Computed values

At the DFT (r2SCAN) level, Zn2PdO4 (space group Imma) shows a formation energy from the elements of -1.16 eV atom⁻¹. According to r2SCAN+rVV10, rubidium scandium chloride (RbScCl3) (space group P63/mmc, hexagonal) (remark: the magnetic order is undecided) has a net magnetic moment μ of 0.04 μB/atom. At the r2SCAN+rVV10 level, gold indium sulfide (AuInS2) (space group R-3m, rhombohedral) shows a net magnetic moment μ of 0.00 μB/atom. At the DFT (r2SCAN) level, F6 Na1 Sb1 (space group R-3, rhombohedral) shows a r2SCAN electronic dielectric constant of 1.86. According to DFT (r2SCAN), potassium iridium oxide (K2IrO3) (space group Immm, orthorhombic) has a formation energy from the elements of -1.30 eV atom⁻¹. According to GW (G₀W₀@HSE06), Cs2MgSn (space group Cmcm) (start: HSE06) has a calculated band gap of 0.97 eV. According to r2SCAN+U, cobalt iron oxide (Co3Fe8O16) (space group P2/m, monoclinic) has a formation energy from the elements of -1.53 eV atom⁻¹. At the DFT (r2SCAN) level, CaMgU2O8 (space group C2/m) shows a volume of 13.6 Å^3/atom. According to DFT (PBE), H3 Na3 O2 (space group Cccm, orthorhombic) has a calculated band gap of 3.35 eV. According to DFT (PBE), intermetallic NaAu (space group Fd-3m, cubic) has a ρ of 8.87 g/cm³, a ΔE vs. competing phases of 32 meV/atom, a cohesive energy of the solid of 2.36 eV atom⁻¹ and a density of states at the Fermi level of 0.30 per eV per atom. According to r2SCAN+D4, O4 P1 Sb1 (space group P21/m, monoclinic) has a volume of 13.6 Å^3/atom. According to r2SCAN+U, copper iron vanadium oxide (Cu2FeVO4) (space group P-1, triclinic) has a calculated Eg (direct) of 0.99 eV. According to DFT (PBE), B1 Na3 S3 (space group R-3c, rhombohedral) has a formation energy from the elements of -0.92 eV atom⁻¹. At the DFT (r2SCAN) level, intermetallic MgCdSn (space group F-43m, cubic) shows a net magnetic moment μ of 0.00 μB/atom. At the DFT (r2SCAN) level, hafnium palladium phosphide (HfPdP) (space group Pnma, orthorhombic) shows a ρ of 11.23 g/cm³, a ΔE vs. competing phases of 70 meV/atom, a cohesive energy of the solid of 5.65 eV atom⁻¹ and a density of states at the Fermi level of 0.45 per eV per atom. At the DFT (PBE) level, osmium manganese silicide (Os2MnSi) (space group Fm-3m, cubic) shows a largest site-resolved magnetic moment of 2.79 μ_B, a magnetisation μ0M of 0.00 T, a magnitude of the spin polarization at the Fermi level of 0.0 % and an energy of the lowest non-ferromagnetic order relative to the ferromagnetic state of -32 meV per magnetic atom. At the r2SCAN+U level, As1 Co1 O4 (space group P3121, trigonal) shows a largest site-resolved magnetic moment of 2.90 μ_B, a magnetisation μ0M of 0.00 T and an energy of the lowest non-ferromagnetic order relative to the ferromagnetic state of -3 meV per magnetic atom. At the HSE06+D3 level, Bi2 F2 S1 Se1 (space group P4/nmm, tetragonal) shows a net magnetic moment μ of 0.00 μB/atom. According to DFT (r2SCAN), silver manganese telluride (Ag2MnTe3) (space group Imm2, orthorhombic) has a formation energy from the elements of -0.15 eV atom⁻¹. According to r2SCAN+rVV10, cesium sodium arsenide (Cs2NaAs7) (space group P21, monoclinic) has a ρ of 4.15 g/cm³, a ΔE vs. competing phases of 12 meV/atom and a cohesive energy of the solid of 2.86 eV atom⁻¹. According to DFT (r2SCAN), Sm7Ag33In8 (space group F-43m) has a volume of 20.2 Å^3/atom. According to DFT (PBE), nickel phosphide (NiP2) (space group Pnnm, orthorhombic) has a calculated band gap of 0.00 eV. Measurements on NiP2 (monoclinic, C2/c) find a band gap of 0.5 eV (polycrystal, thermal gap, extrapolated to 0 K, resistivity versus temperature). According to DFT (r2SCAN), potassium sodium platinum arsenide (KNaPtAs2) (space group P-1, triclinic) has a net magnetic moment μ of 0.00 μB/atom. At the DFT (r2SCAN) level, intermetallic PdAg2Bi3 (space group P63/mcm, hexagonal) shows a ρ of 10.60 g/cm³, a cohesive energy of the solid of 2.82 eV atom⁻¹ and a density of states at the Fermi level of 0.37 per eV per atom. According to DFT (r2SCAN), YRuCdH6 (space group R3m) has a ρ of 5.92 g/cm³, a cohesive energy of the solid of 3.16 eV atom⁻¹ and a density of states at the Fermi level of 0.18 per eV per atom. According to DFT (r2SCAN), Au1 C2 Na1 O6 (space group Cmme, orthorhombic) has a volume of 18.1 Å^3/atom. At the DFT (PBE) level, calcium silver antimonide (CaAgSb) (space group Pnma, orthorhombic) shows a ρ of 5.89 g/cm³, a ΔE vs. competing phases of 8 meV/atom, a cohesive energy of the solid of 3.08 eV atom⁻¹ and a density of states at the Fermi level of 0.02 per eV per atom. At the DFT (PBE) level, lanthanum ruthenium aluminum boride (LaRu2Al2B) (space group P4/mmm, tetragonal) shows a shear modulus G of 93 GPa and a Young's modulus of elasticity of 227 GPa. According to DFT (PBE), Al1 O4 P1 (space group Imm2, orthorhombic) has a ρ of 1.66 g/cm³ and a cohesive energy of the solid of 5.81 eV atom⁻¹. As measured, Al1 O4 P1 (phase not stated) has a density of 2.59 g/cm³ (288 to 298 K). According to DFT (r2SCAN), silver copper fluoride (Ag3CuF6) (space group P21/c, monoclinic) has a calculated Eg (direct) of 0.71 eV. According to DFT (r2SCAN), uranium silicide (USi) (space group Cmcm, orthorhombic) has a ρ of 11.02 g/cm³, a cohesive energy of the solid of 5.30 eV atom⁻¹ and a density of states at the Fermi level of 0.67 per eV per atom. Experiment gives USi (ζ, orthorhombic, Pnma) a density of 10.4 g/cm³. According to DFT (r2SCAN), copper vanadium oxide (Cu2VO4) (space group I41/amd, tetragonal) (no spin) has a formation energy from the elements of -1.57 eV atom⁻¹.